First-principles data

formula	system	method	net spin on all the B atoms [electrons]	net spin on all the N atoms [electrons]	net spin on all the O atoms [electrons]
hexagonal boron nitride	pair made of oxygen replacing nitrogen and oxygen replacing nitrogen ($\mathrm{O_{N}}$–$\mathrm{O_{N}}$), q = -1, S = 1/2, approximately C1 symmetry, experimental lattice	r2SCAN on HSE06 geometries	0.83	0.08	0.09